First-principles data

Rb2LaBiSe4 (space group P2/m), neutral Rb-on-La antisite, 32-atom cell / GGA-PBEsol (remark: doubtful) / total spin magnetic moment of the cell: 0.376 μ_B / maximum site-projected spin moment: 0.022 μ_B
WMo₂CrN₄ (space group #156) / r²SCAN-L (remark: doubtful: it includes the strain energy of another functional's geometry) / formation enthalpy: -0.46 eV atom⁻¹
ScMnGe (space group I4/mmm), Y substituting for Sc, 1 in 10 / r²SCAN / cell length a: 3.928 Å / c-axis lattice parameter: 14.15 Å / average bond length at the dopant site (9 nearest neighbors): 3.026 Å / relative change in volume per atom: 1.688 %
Ta₂CrMo₂Fe (space group #12) / GGA-PBEsol / average distance from Cr to its 6 nearest neighbors: 2.491 Å / average distance from Mo to its 6 nearest neighbors: 2.509 Å
LaRu2SiAs (space group I4mm) / r²SCAN / electronic density of states near the Fermi level (within about 0.2 eV): 0.422 states/eV per atom
MgSc₂InN (space group #123), neutral In vacancy, 30-atom simulation cell / r²SCAN / electronic density of states near the Fermi level (within about 0.4 eV): 0.358 states/eV per atom
LaCr₂P₂(101) (space group #139), 7.1 Å thick / r²SCAN (remark: doubtful) / surface formation energy: 1.21 J m-2
MgLa2Al (space group Fm-3m), (110) surface, 8.1 Å film / HSE / calculated bandgap energy: 0.00 eV
CoO₈Cl₂, 2D slab / MS1 / conduction band minimum below the vacuum level: 5.52 eV
CdZn4SeTe4 (space group Imm2), (100) surface, 8.6 Å film / GGA-PBEsol / conduction band minimum below the vacuum level: 3.61 eV
TaCo₂Ni (space group #119) / r²SCAN / formation enthalpy: -0.17 eV atom⁻¹
Cu₂Ga₄P₂SeS₃ (space group #5) / r²SCAN / conduction-band effective mass: 0.16 m0
BaMnP₂S₈ (space group #147) / PBEsol+DMFT / maximum long-time d-shell magnetic moment in the paramagnetic phase: 3.286 μ_B / highest instantaneous on-site magnetic moment of the d electrons: 3.507 μ_B
TaSn₂S₃Se₃ (space group #156), Te incorporated on the Se sublattice (site 1 of 3), 1/12 substitution / HSEsol / electronic density of states near the Fermi level (within about 0.4 eV): 0.205 states/eV per atom
RhTeS₂(11-20) (space group #166), 8.8 Å thick / r²SCAN+D3(BJ)-ATM+SOC / electronic density of states near the Fermi level (within about 0.2 eV): 0.274 states/eV per atom
Cs₂KRbTe₂Se₄ (space group #8) / GGA-PBEsol / formation enthalpy: -0.84 eV atom⁻¹
IrAl₂O₆ (space group #136), Zn incorporated on the Al sublattice, 1/8 substitution / LDA / electronic density of states near the Fermi level (within about 0.4 eV): 0.444 states/eV per atom
chalcopyrite cadmium germanium phosphide (space group #122), Ti incorporated on the Cd sublattice, 1/8 substitution / PBEsol+DMFT / maximum long-time d-shell magnetic moment in the paramagnetic phase: 1.791 μ_B / highest instantaneous on-site magnetic moment of the d electrons: 2.119 μ_B
LaYAl₂ (space group #123), Pb incorporated on the Al sublattice, 1/16 substitution / GGA-PBEsol / substitution energy: -0.11 eV
Hf₂ZrS₂Se₄ (space group #12), 2D slab, 1L nanosheet / rVV10 / ionization potential: 5.87 eV
Si₂C₃ (space group #8), neutral C vacancy (site 2 of 6), 50-atom simulation cell / r²SCAN (remark: doubtful: the result may have an error that comes from the set-up or the analysis) / average outward displacement of the defect's nearest neighbors: 0.075 Å
Pt₂Se₃Te (space group #10) / r²SCAN / electronic density of states near the Fermi level (within about 0.4 eV): 0.261 states/eV per atom
CuClI (space group #2) / LDA / electronic density of states near the Fermi level (within about 0.2 eV): 0.591 states/eV per atom
Sc₄AsTe₄ (space group #12), neutral Te vacancy (5-fold site), 27-atom simulation cell / LDA / electronic density of states near the Fermi level (within about 0.4 eV): 0.483 states/eV per atom
lithium iodate (LiIO₃) (space group #143), Co incorporated on the Li sublattice, 1/6 substitution / r²SCAN+rVV10 / total spin magnetic moment of the cell: 2 μ_B / maximum site-projected spin moment: 1.961 μ_B
NaCdPS4 (space group I-4), (100) surface, 9.6 Å film / HSEsol / calculated bandgap energy: 3.58 eV
Y₂CoAl₄Ge₂, slab cut parallel to the (001) plane, ≈10-Å-thick layer, indices in the ordered crystal's lattice basis / AM05 / WF: 2.27 eV
Ta₃Ni₂(110) (space group #139), 4.5 Å thick / HSE / WF: 4.56 eV
Ge₃Se₄(010) (space group #12), 5.6 Å thick / GGA-PBEsol / WF: 4.68 eV
V8Ga2PbSi (space group I4/mmm) / rSCAN (remark: doubtful: it includes the strain energy of another functional's geometry) / formation enthalpy: -0.15 eV atom⁻¹
Mg₄La₅Al(110) (space group #123), 10.9 Å thick / GGA-PBEsol / WF: 3.25 eV
HfPtAl (space group P-62m), Co substituting for Pt (next to 3 Al and 6 Hf), 1 in 9 / GGA-PBEsol / electronic density of states near the Fermi level (within about 0.4 eV): 0.371 states/eV per atom